Simulation summary

## amorphous La2O3, reaction La-O + CH3OH → La-OCH3 + H-O of one molecule with one La-O bond, at one 2.48 Å bond picked as typical, with the attacked La bonded to 7 O, and the leaving O to 4 La at angles of 93°, 98° and 103° to the bond
r²SCAN on r²SCAN+rVV10 geometries results
remark: the same calculation in r2SCAN+rVV10 missed its lab check on reaction energies; a learned potential made the glass; other bonds change too; the search is unsure in glasses with a metal; the molecule falls apart with no barrier; the attacked bond doesn't fully break
net reaction energy E_rxn (reference: molecule in vacuum and empty glass matrix, negative values favorable): 0.74 eV

## Hf(NH₃)I₄* → Hf(NH₃)I₃* + I* on Hf/N-terminated HfN(100)
rev-vdW-DF2 results
hafnium-iodine distance in the activated complex (bond being broken): 3.94 Å
magnitude of the TS imaginary frequency with the slab atoms held fixed: 28 cm-1
net QTAIM charge on the adsorbate in the transition state: -0.98 e
ΔZPE‡ (forward): -0.01 eV

## hydroxylated β-Ga2O3(010), with 5.8 terminal OH and 5.8 bridging OH per nm², reaction O-InMe(dmp)* + H2O → O-In(OH)(dmp)* + CH4 (co-reactant's ligand exchange; following O-H* + InMe2(dmp) → O-InMe(dmp)* + CH4; the grafted In is bonded to two OH of the surface; dmp = 3-dimethylaminopropyl), 1.37 nm² cell
ωB97M-V//r²SCAN+rVV10 results
remark: r2SCAN+rVV10 missed its lab check on barriers; a higher saddle may lie on the way; the barrier may be largely the molecule's release from another site
activation barrier relative to the adsorbed state: 1.56 eV
ΔE‡ measured from the infinitely separated reactants: 0.73 eV
barrier for the back reaction of the adsorbed products: 1.59 eV

## reaction in water in which H₂O₂ oxidizes the Si–H bond of SiH(SiH₃)₂–H (a molecular model of silicon), 1 M etchant, +2 explicit H2O, multi-step oxidation
DLPNO-CCSD(T)/CBS//B3LYP-D4 plus ωB97M-V/SMD solvation results
remark: this method missed its lab check; the change with temperature is unreliable
decadic logarithm of the Eyring–Polanyi rate per bond in s⁻¹ at 80 °C with etchant at 1 mol dm⁻³: -9.7

## Si₀.₅Ge₀.₅(100)-(2×1):H (one H per dimer atom), etch step (*Ge)(*Si)Ge(OH)2 + H2O(g) → (*Ge)Ge(OH)3 + *SiH (H2O breaking the Ge-Si back bond; once the site has reacted with 1 H2O), Ge centre, initial d(Ge–O) = 1.79, 1.80 Å, d(Ge–Si) = 2.40 Å, d(Ge–Ge) = 2.44 Å, breaking the bond initially 2.40 Å long, 1.22 nm² cell
r²SCAN+rVV10 results
remark: not checked against measurements; one random arrangement of the alloy
pre-reaction adsorption energy (negative = favorable): -0.52 eV
product energy relative to the separated reactants: -0.02 eV

## a-InGaZnO (In:Ga:Zn = 1:2:1), O atom (bonded to 2 Ga and 1 Zn; 3.30 Å from the defect) at an O vacancy (charge +2; the missing O was bonded to 1 In, 1 Ga and 1 Zn; nearest metals Zn at 2.4 Å, Ga at 2.8 Å, In at 2.9 Å, Ga at 3.1 Å and Ga at 3.2 Å)
DFT-r2SCAN results
remark: such values missed their lab check; a learned potential made the glass
oxygen-17 quadrupolar coupling C_Q: 4.35 MHz
asymmetry ηQ of the quadrupole coupling tensor: 0.16

## amorphous GaZnO_x (Ga/Zn = 1/1), Ga atom (neighbours O at 1.83, 1.85, 1.93, 1.99 and 2.18 Å; nearest metal Zn at 2.94 Å; 4.87 Å from the defect) at an O vacancy holding one H (charge 0; as H on metal; the missing O was bonded to 3 Ga; nearest metals Ga at 1.9 Å, Ga at 2.0 Å, Ga at 2.4 Å, Zn at 2.9 Å and Zn at 3.4 Å)
HSE06 on r²SCAN geometries results
remark: not checked against measurements; a learned potential made the glass; it may ionize in a larger cell; this method's Ga and In couplings were 30 to 70% too small in two measured radicals; the isotropic part lacks core polarization; this form is never the stable one in HSE06
Ga-69 isotropic HFCC: 64.8 MHz
⁶⁹Ga hyperfine tensor eigenvalue closest to zero: 63.9 MHz
intermediate-magnitude ⁶⁹Ga A-tensor principal component: 64.3 MHz
principal ⁶⁹Ga hyperfine coupling constant of largest magnitude: 66.2 MHz

## GaP (F-43m, No. 216), P primary knock-on atom (PKA), single 20.6 eV recoil along [-0.2 -1 -0.57] in a 144-atom cell at 0 K, 4-fold Ga coordination, launched 29° from the vector to a bonded neighbour, initial line of flight passing 1.1 Å from the Ga atom 2.1 Å ahead
r²SCAN molecular dynamics results
remark: may be off, as a trajectory didn't conserve energy well
primary knock-on atom (PKA) kinetic energy Ek at a simulation time of 436.98 fs: 0.05 eV
primary knock-on atom (PKA) kinetic energy Ek at a simulation time of 654.2 fs: 0.23 eV
primary knock-on atom (PKA) kinetic energy Ek at a simulation time of 977.69 fs: 0.09 eV

## initially bare (1-102) surface of α-Al₂O₃ after O → 2 F exchange at 1.6 O sites per nm², cell area 1.22 nm²
r²SCAN+rVV10 results
remark: a rebuilt layer, which a real surface needn't reach
mean Bader charge of added F bonded to 2 Al: -0.90 e
⟨d(F–Al)⟩ for added F bonded to 2 Al: 1.847 Å

## amorphous GaZnO_x (Ga/Zn = 1/2), Zn atom (bonded to 3 O; to 4 O without the defect; 1.54 Å from the defect) at an O vacancy (charge 0; the missing O was bonded to 2 Ga and 2 Zn; nearest metals Ga at 1.5 Å, Zn at 1.5 Å, Ga at 1.9 Å, Zn at 2.9 Å and Ga at 3.5 Å)
HSE06 on r²SCAN geometries results
remark: such values missed their lab check; a learned potential made the glass
⁶⁷Zn C_Q: -11.7 MHz

## reaction HfCp2Cl2* + H* → HfCpCl2* + CpH* on Si-terminated HfSi(210) (axes b < c < a)
r²SCAN+rVV10//rev-vdW-DF2 results
remark: this method puts whole depositions too far uphill
ΔrE for separately adsorbed species: -0.13 eV

## a single Sb adatom on Al(111)
RPBE results
remark: not checked against measurements
adsorption energy referenced to the isolated gas-phase atom (negative if bound): -2.844 eV

## amorphous-phase As₂Se₃, one NO molecule, lowest-energy site in one cell, centered 3.03 Å from the nearest atom of the pristine glass, shortest contact N–As 2.83 Å
r²SCAN+rVV10 results
remark: not checked against measurements; a learned potential made the glass; the search can miss sites where the gas takes an electron or reacts
solution energy (relative to the free gas, negative if bound): -0.34 eV
ZPE correction to the solution energy: 0.03 eV

## free-standing (-101) slab of monoclinic (P21/c) ZrO₂ with 8 cation layers, NH₃ adsorbed on both faces, 3 per 35 Å² on each
r²SCAN+rVV10 results
remark: not checked against measurements; sensitive to the arrangement of H
magnitude of the vacuum-level offset between the two faces: 0.00 eV
IE shift vs. bare film (from bulk Ev, avg. of both faces): -2.32 eV

## amorphous InGaO_x (In/Ga = 1/5), Ga atom (neighbours O at 1.84, 1.92 and 2.02 Å; H at 1.58 Å; nearest metal Ga at 2.89 Å; 1.58 Å from the defect) at an O vacancy holding one H (charge -1; as H on metal; the missing O was bonded to 3 Ga; nearest metals Ga at 2.0 Å, Ga at 2.2 Å, Ga at 2.2 Å, Ga at 3.4 Å and In at 3.5 Å)
DFT-r2SCAN results
remark: such values missed their lab check; a learned potential made the glass; it may ionize in a larger cell; metals trap two of the electrons, and in HSE06 such forms are almost never as stable as charge +1
C_Q (e²qQ/h) of ⁷¹Ga: 25.2 MHz
asymmetry ηQ of the quadrupole coupling tensor: 0.42

## 2H-MoSe₂, Bi(Mo), using elemental reference phases for the atomic chemical potentials
DFT-HSE06 results
remark: a hybrid suits this metal reservoir poorly; not checked against measurements
formation energy in the +1 charge state with the Fermi level at the valence band maximum: 5.32 eV
formation energy in the 0 charge state with the Fermi level at the valence band maximum: 5.33 eV
formation energy in the -2 charge state with the Fermi level at the valence band maximum: 7.00 eV

## Bi_Ni substitutional defect in amorphous Ni₅₀Ta₅₀, site average
PBEsol on r²SCAN geometries results
remark: the same calculation in r2SCAN missed its lab check; a learned potential made the glass; some hops end in hardly any well; only 1 site gave a value; sites were chosen for an easy hop of the host's atom
ΔQ relative to Ni self-diffusion (ΔEm − Eb, vacancy mechanism, Eb > 0 for attraction): -0.01 eV

## TiTaN₂ (I4₁/amd, No. 141), manganese diffusing by the vacancy mechanism, ordered-alloy cell, substitutional defect at N as a complex with a N monovacancy
PBEsol on r²SCAN geometries results
remark: not checked against measurements; a lower path may be missing; activation energies built on it missed their lab check
3D migration barrier: 2.12 eV
E_saddle,max (solute hops) − E_min (solute–vacancy pair): 1.03 eV

## neutral Ga–N bond hydrolysis in Ga(OH)F(H₂O)–NHGa(OH)₂(H₂O) (GaN cluster model) in water, +3 explicit H2O, pure H2O, hydrolysis
r²SCAN-D4/SMD//B3LYP-D4 results
remark: this method missed its lab check; the change with temperature is unreliable; the metal has fewer neighbors than in many solids, so may react far more easily than its film; the metal may hold too few waters; ωB97M-V's barriers on metals are below measured ones; forms with a further bridge, which can be much lower, were left out
common logarithm of the transition-state theory (TST) rate per bond per second in pure water at 80 °C: 4.8
common logarithm of the transition-state theory (TST) rate per bond per second in pure water at 160 °C: 5.0

## gas-phase protolysis Rh(C2H4)2(acac) + HBr → Rh(C2H4)2Br + Hacac, Hacac: acetylacetone (enol), acac: acetylacetonate
ωB97M-V//ωB97X-D3(BJ) results
transmission coefficient κ (Eckart tunneling, highest TS, 100 °C): 1
transmission coefficient κ (Eckart tunneling, highest TS, 200 °C): 1
transmission coefficient κ (Eckart tunneling, highest TS, 300 °C): 1
transmission coefficient κ (Eckart tunneling, highest TS, 400 °C): 1

## 2H-AlN, Tc(Al), μ_tot(q = 0) = 4 μB, μ_tot(q = -1) = 5 μB, q = 0 in a metastable atomic configuration
DFT-HSE06 results
remark: such energies were too low in their lab check
Eem for electron capture at q = 0 (vertical, if radiative): 1.15 eV
E_abs for electron photoemission to the conduction band from q = -1 (vertical): 2.94 eV
Eem for hole capture at q = -1 (vertical, if radiative): 2.65 eV
E_opt (vertical), hole photoionization to the valence band from charge 0: 4.45 eV

## MgCl₂ (10-14) surface, reaction Mg* + 2 Cl* + CH3COOH(g) → Mg vacancy + MgCl(CH3COO)(g) + HCl(g) at a top Mg atom (originally bonded to 5 Cl), cell area 1.56 nm²
r²SCAN+rVV10 results
remark: this method missed its lab check on which materials etch
ΔE_overall per atom removed: 3.11 eV

## B1 MgO, Hg(Mg), charge +2, spin 1, about Oh symmetry, nucleus: Mg with 6 O at 2.03 to 2.13 Å, 4.29 Å from the atom with the most spin, mean of 6 alike
PBEsol on HSE06 geometries results
remark: the isotropic part lacks core polarization
²⁵Mg isotropic hyperfine coupling constant: -0.23 MHz
²⁵Mg axial hyperfine parameter b (A∥ = a + 2b): -0.23 MHz

## Ge(110), with one H on each top Ge atom, etch step (*Ge)(*GeH)2Ge• + CHF3(g) → (*Ge)(*GeH)2GeF + CHF2(g) (the dangling bond taking F from CHF3), 1.36 nm² cell
r²SCAN+rVV10 results
remark: not checked against measurements
pre-reaction adsorption energy (negative = favorable): -0.18 eV
E_rxn (non-interacting products minus non-interacting reactants): 0.55 eV
reaction energy from separated reactants to adsorbed products: 0.41 eV
desorption energy E_des of the volatile product: 0.14 eV

## AlAs (F-43m), Zn on Al's site at the Al core of the 30° Shockley partial, Burgers vector 1/6⟨112⟩, line along ⟨110⟩, glide plane (111), core structure: glide set, with its core atoms paired along the line, one defect per 16.1 Å of line
DFT-r2SCAN results
remark: not checked against measurements
(0/-1) transition level above the bulk valence band maximum for the defect in bulk material: 0.10 eV

## cubic diamond (C), Sn(C)–V(C) pair, charge +1, spin 1/2, about C2h symmetry, nucleus: C with 3 C at 1.51 to 1.52 Å and 1 Sn at 2.10 Å, 2.85 Å from the atom with the most spin, mean of 4 alike
DFT-HSE06 results
isotropic HFCC for ¹³C: 21.2 MHz
b(¹³C) (where A∥ = a + 2b): 8.63 MHz
atomic spin population (Voronoi partitioning): 0.069 electrons
atomic s spin population ρs (PAW sphere): 0.004 electrons
integrated p spin density inside the atomic PAW sphere: 0.045 electrons

## scission of the B–O bond in the borosilicate glass model cluster B(OH)₂-OSi(OH)₃ by aqueous HF₂⁻, 1 M etchant, no further explicit water, associative path
B3LYP-D4/C-PCM results
remark: this method missed its lab check; with so few waters the barrier may be far off
Gibbs free energy rise ΔG (25 °C, between the two barrier-defining points of ωB97M-V): 49.3 kJ/mol

## a shorted capacitor of wurtzite Al0.67Sc0.33N (0001) on Pt(111) and under W(110), 8 cation planes thick, ordered alloy with zigzag chains of the rarer cation, fcc Pt and bcc W strained to fit the film, abrupt single-domain model, polarized toward the top interface, at the interface that the polarization points toward
r²SCAN+rVV10 results
remark: not checked against measurements; an electrode reconstructed
2D density of N(film)···W(electrode) close contacts: 1.2 per nm²
shortest distance from a film nitrogen atom to an electrode tungsten atom: 2.62 Å
average N–W contact length (N in the film, W in the electrode): 2.62 Å
2D density of Al(film)···W(electrode) close contacts: 20.5 per nm²
shortest distance from a film aluminum atom to an electrode tungsten atom: 2.75 Å
average Al–W contact length (Al in the film, W in the electrode): 3.05 Å

## W(NtBu)2(NMe2)2 adsorbed on hydroxylated wurtzite ZnO(0001), with 5.6 bridging OH per nm², molecular adsorption, coverage 0.69 nm⁻²
r²SCAN+rVV10 results
remark: the slab has an unscreened polarization field; a bond of the surface opens
deformation energy of the substrate: 3.65 eV
adsorbate distortion energy: 3.44 eV
interaction energy between the distorted adsorbate and distorted surface: -9.71 eV
non-local van der Waals contribution to the adsorption energy: -1.20 eV

## 4H-SiC (P63mc), S on C's site next to a vacancy of Si, 4H polytype, charge -1, spin 1/2, on the hexagonal site of C and the quasi-cubic site of Si, about C1 symmetry, nucleus: Si with 4 C at 1.84 to 1.89 Å, 1.84 Å from the atom with the most spin
DD-PBE0 on HSE06 geometries results
remark: the isotropic part lacks core polarization
isotropic HFCC of ²⁹Si: 30.4 MHz
A_dip(²⁹Si) (A∥ = A_iso + 2A_dip): 0.74 MHz

## the reaction Al(CH3)2Cl* → Al(CH3)Cl* + CH3* on Al/Ir-terminated IrAl(110) precovered with 9.8 F per nm², 1.02 nm² cell
harmonic transition-state theory on r²SCAN+rVV10//rev-vdW-DF2 results
remark: the same calculation in rev-vdW-DF2 missed its lab check on clean surfaces' barriers; the layer has a lower arrangement that the search missed; the barrier may be too high, as the path starts above the reactants' lowest state; the saddle has no imaginary mode on a rigid slab; the surface itself rearranges; the layer rearranges into a higher form than its reference, and a lower one may exist; the search may have missed a lower arrangement of the layer; may include a further rebuilding of the surface; an earlier saddle may be higher; may be too fast, as any rise to the separated fragments isn't counted; further bonds break past the saddle
common logarithm of the reaction probability per surface collision from the gas phase at 300 °C, layer blocking not included: 0.0

## InGaZnO4 (P2/m), W on Ga's site, Ga and Zn ordered in rows, charge +2, spin 1/2, about Cs symmetry, nucleus: Ga with 4 O at 1.87 to 1.92 Å, 3.26 Å from the atom with the most spin
DFT-HSE06 results
remark: sensitive to the k-mesh
⁶⁹Ga quadrupole coupling constant: -11.3 MHz
asymmetry of the EFG tensor: 0.81
atomic spin population (Voronoi partitioning): 0.015 electrons
atomic s spin population ρs (PAW sphere): 0.009 electrons
integrated p spin density inside the atomic PAW sphere: 0.006 electrons
d-projected spin magnetization within the atom's PAW sphere: 0.001 electrons